Calculated properties

crystal & space group & case & theory & remark & result & experimental value \\
\hline
CaMn2O8 & P-3m1 & - & rVV10 & - & conduction-band effective mass 1.74 m₀ & - \\
In₆TiZrSc₄ & #139 & - & hybrid DFT (HSE06) & - & magnetic moment 0.27 Bohr magnetons per atom & - \\
TlGaCl2F4 & C2/m & - & DFT-PBEsol & - & calculated direct gap Eg,dir 1.266 eV & - \\
CdAgLaSb₂ & #156 & +4.5% [11-20]/[1-100] shear strain & SevenNet-0 (machine-learned potential) & - & frequency of the lowest Γ-point optical mode (negative values denote imaginary frequencies) 44.13 cm⁻¹ & - \\
ordered Sc₀.₆Ga₀.₄N & #12 & at the lattice parameters of Sc₃In₂N₅ & HISS & - & calculated bandgap energy 2.85 eV & - \\
Mg₃CdSeTe₃ & #38 & - & evGW0@r2SCAN & - & calculated direct gap Eg,dir 2.892 eV & - \\
Ga3Al2Bi3Sb2 & C2 & +2.4% biaxial strain in the (001) plane & DFT (r2SCAN) & - & V/N 31.8 Å3/atom & - \\
Rh₂LaSi₂N & #139 & biaxial ε∥ = +3%, (100) plane & DFT-PBEsol & - & density of states within about 0.2 eV of the Fermi energy 0.433 states/eV per atom; E_strain 23.12 meV/atom; average in-plane stress (σxx + σyy)/2 (tensile > 0) 7.557 GPa & - \\
GeS2 & P63/mmc & - & HSE06+D3(BJ) & - & calculated bandgap energy 0.00 eV & GeS2 (phase not stated): band gap = 3.4 eV \\
Bi2SSeCl2 & Cm & - & rVV10 & - & calculated bandgap energy 1.25 eV & - \\
ordered In₂.₅Ga₀.₅S₄ & #82 & under uniaxial strain of +2% in the [110] direction & DFT (LDA) & - & density of states within about 0.4 eV of the Fermi energy 0.260 states/eV per atom & - \\
SiO₂ & #20 & under uniaxial strain of +3% in the [001] direction & r2SCAN+D3(BJ) & - & static dielectric constant 3.8 & unstrained SiO2 (amorphous, silica glass): static permittivity = 3.8 (298 K) \\
ordered Ti₂.₅Hf₀.₅Sb & #115 & - & DFT (LDA) & - & ΔEf -0.42 eV per atom & - \\
Zn₂Hg₂Se₃Te & #5 & - & DFT-PBEsol & without LO-TO splitting & highest phonon wavenumber at q = 0 (without LO–TO splitting) 214 cm⁻¹ & - \\
CuAcF₆ & #12 & - & DFT-PBEsol & doubtful & conduction-band effective mass 2.17 m₀ & - \\
Co₂LuLaSi₂ & #74 & under uniaxial strain of +1.2% in the [100] direction & DFT (r2SCAN) & doubtful: two programs disagree under PBEsol & c-axis lattice parameter 14.86 angstrom; average lateral strain -0.365 % & - \\
ZrSrP₂O₈ & #12 & - & r2SCAN+D3(BJ)-ATM & doubtful & hole effective mass (harmonic mean over directions) 5.465 m₀ & - \\
Ag2Cu5 & I4/mmm & - & MACE-MPA-0 (machine-learned potential) & - & ΔEf 0.05 eV per atom & - \\
zinc-blende MgSe & F-43m & -0.75% biaxial strain in the (110) plane & MS1 & - & calculated bandgap energy 3.50 eV & unstrained MgSe (zinc blende, F-43m): band gap = 4.05 eV (300 K) \\
Rh₂RuCuHf₈ & #139 & - & DFT (r2SCAN) & - & density of states within about 0.4 eV of the Fermi energy 0.704 states/eV per atom & - \\
Sn₂Ru & #140 & - & HISS & - & density of states within about 0.4 eV of the Fermi energy 0.417 states/eV per atom & - \\
MgCaLi₂Br₅Cl & #1 & - & DFT (r2SCAN) & - & hole effective mass (harmonic mean over directions) 1.325 m₀; largest normal-mode wavenumber at the simulation cell's Brillouin-zone center 286.9 cm⁻¹; mixing energy relative to Li₂CaMgCl₆ and Li₂CaMgBr₆ in the R3 structure 0.972 meV/atom & - \\
PdCsO₆Br & #149 & - & SevenNet-0+D3(BJ) (machine-learned potential) & - & ΔEf -0.32 eV per atom & - \\
AlCsC₂S₃O₃ & #1 & - & PBEsol+D3(BJ) & - & V/N 17.3 Å3/atom & - \\
ordered In₀.₂₅Al₀.₇₅Sb & #25 & under uniaxial strain of -1.6% in the [100] direction & DFT-PBEsol & - & E_strain 1.798 meV/atom; uniaxial normal stress (compression negative) -1.191 GPa & - \\
FePdOTe & #129 & under uniaxial strain of -1% in the [110] direction & DFT-PBEsol & - & magnetic moment 0.77 Bohr magnetons per atom & - \\
NiRu₃ & #187 & - & DFT-PBEsol & - & bulk resistivity at room temperature 10.5 micro-ohm cm & - \\
CaRhO6I & P312 & - & DFT (LDA) & doubtful: it includes the strain energy of another functional's geometry & ΔEf -1.62 eV per atom & - \\
CaC₄Se₄ & #141 & - & r2SCAN+D3(BJ) & doubtful & hole effective mass (harmonic mean over directions) 1.215 m₀ & - \\
GaIn₂La₃ & #164 & under uniaxial strain of +1.5% in the [11-20] direction & PET-OMAD-S (machine-learned potential) & doubtful: this method may have relaxed the cell to another structure than the given one; without LO-TO splitting & highest phonon wavenumber at q = 0 (without LO–TO splitting) 135 cm⁻¹ & - \\
Pb₂TlKCl₆ & #146 & biaxial ε∥ = +1%, (10-10) plane & DFT-PBEsol & - & frequency of the lowest Γ-point optical mode (negative values denote imaginary frequencies) 38.85 cm⁻¹; mean electronic dielectric constant ε∞ 3.883; n∞ (orientational average) 1.971 & - \\
TaCsF₃ & #221 & at the lattice parameters of CsVF₃ & DFT (r2SCAN) & doubtful: the cells may be in different spin or electronic states, so their differences needn't come from the stated change & largest normal-mode wavenumber at the simulation cell's Brillouin-zone center 482.8 cm⁻¹ & - \\